DFT (r2SCAN) gives SrTaCrB6 (Imm2) a mass per unit volume of 6.74 g/cm3, an energy of cohesion of 6.02 eV per atom and a DOS at EF of 0.263 per eV per atom.
hybrid DFT (HSE06) predicts that Rb2AgRhF6 (Fm-3m) has a calculated min. direct gap of 3.84 eV.
derived from the RPA on formation and cohesion (on PBEsol's orbitals) predicts that Ba3Y4O9 (R32) has a RPA-calculated energy of formation per atom of oxygen of -6.14 eV.
DFT (r2SCAN) gives V4NiZnB4 (Pmm2) an atomic volume of 9.6 Å3/atom.
r2SCAN+U predicts that Li2FeSiO4 (P-42c) has a maximum atomic magnetic moment μ_max of 3.45 μB, a magnetic polarization J of 0.00 T and an energetic preference for ferromagnetism over the lowest-lying alternative ordering of -23 meV per magnetic atom.
DFT (r2SCAN) gives Rb2NaIrO6 (Fm-3m) an enthalpy of formation of -1.13 eV per atom.
DFT (r2SCAN) gives CoTa6C3S6 (C2/m) a net spin moment of 0.00 μB/atom.
PBEsol+U+V (U and V by linear response) gives Na2CrF4 (P2_1/c) (element: Cr) a PBEsol+U+V max. site moment of 3.09 μB.
DFT (r2SCAN) gives TiBeAs (I4/mmm) a shear modulus of elasticity of 68 GPa and an E of 175 GPa.
DFT (LDA) gives Cs4SrCl6 (R-3c) (compare: mixture) a LDA equilibrium volume of 34.24 Å3/atom and a LDA formation energy of -2.326 eV per atom.
r2SCAN+rVV10 predicts that CsCr2OS2 (Pmma) has an atomic volume of 19.4 Å3/atom.
DFT (r2SCAN) predicts that CuFe5S8 (C2) has a maximum atomic magnetic moment μ_max of 3.51 μB and a magnetic polarization J of 0.21 T.
DFT (PBE) predicts that Hf3Ru2Si3 (Cmcm) has a mass per unit volume of 10.35 g/cm3, a formation energy with respect to competing phases of 55 meV atom⁻¹, an energy of cohesion of 6.65 eV per atom and a DOS at EF of 0.70 per eV per atom.
DFT (PBE) predicts that LaScSi (I4/mmm) has a net spin moment of 0.00 μB/atom.
DFT (r2SCAN) predicts that BiCoO3 (Pcca) has a maximum atomic magnetic moment μ_max of 2.66 μB, a magnetic polarization J of 0.00 T and an energetic preference for ferromagnetism over the lowest-lying alternative ordering of -174.9 meV per magnetic atom. As measured, BiCoO3 (tetragonal perovskite, P4mm) has an ordered moment of 3.24 μB (for Co, 5 K, neutron powder diffraction).
a study of an altermagnet's splitting in HSE06 (with r2SCAN+U's k-mesh correction) predicts that MnFe2O3(OH)3 (Pmn2_1) (remark: from a coarse k-mesh) has an average altermagnetic splitting ⟨ΔE⟩ from HSE06 of 0.084 eV.